First-principles data

Zr2CuGe4 (space group Amm2, no. 38) was studied in r2SCAN+rVV10, where its ΔEf equals -0.36 eV atom⁻¹.

W3B2 (space group Cmmm) was studied in r2SCAN, where its ΔEf equals -0.29 eV atom⁻¹.

Within r2SCAN, Tb2Co2In (space group Cmmm, no. 65) is found to have a ΔEf of -0.35 eV atom⁻¹.

Within PBEsol, Rb6PdGe2 (space group R-3m, no. 166) is found to have a ΔEf of 0.03 eV atom⁻¹.

Ga16PN15 (space group Im-3m) was studied in r2SCANh, where its ΔEf equals -0.09 eV atom⁻¹.

Ag11CrV12F72 (space group C2/m, no. 12) was studied in r2SCAN, where its ΔEf equals -2.60 eV atom⁻¹.

Within r2SCAN+rVV10, BaAgP (space group P63/mmc, no. 194) is found to have a ΔEf of -0.89 eV atom⁻¹.

Within r2SCAN, Sr6BiFe(BO3)6 (space group R-3, no. 148) is found to have a ΔEf of -2.80 eV atom⁻¹.

aluminium nitride (AlN) was studied in PBEsol, where its ΔEf equals -1.47 eV atom⁻¹. When it is measured, the formation enthalpy is -318 kJ/mol (hexagonal, 298 K).

Within r2SCAN, Pb5Ta3O12F (space group P63/m, no. 176) is found to have a ΔEf of -2.21 eV atom⁻¹.

Within r2SCAN, Tm3Au3Bi4 (space group I-43d, no. 220) is found to have a ΔEf of -0.68 eV atom⁻¹.

Sr16Y7Bi8SnO48 (space group P-1) was studied in r2SCANh, where its ΔEf equals -2.58 eV atom⁻¹.

Within r2SCAN+rVV10, LuYO3 (space group Pnma) is found to have a ΔEf of -3.85 eV atom⁻¹.

Within r2SCAN+rVV10, AlGeP (space group P3m1, no. 156) is found to have a ΔEf of -0.42 eV atom⁻¹.

Within PBEsol, NaCl-type thorium monophosphide is found to have a ΔEf of -1.56 eV atom⁻¹. Measurements on ThP (Fm-3m) find a formation enthalpy of -83.2 kcal/mol (single crystal, 298 K).

PbHg7Zn24S32 (space group Cm, no. 8) was studied in r2SCANh, where its ΔEf equals -0.82 eV atom⁻¹.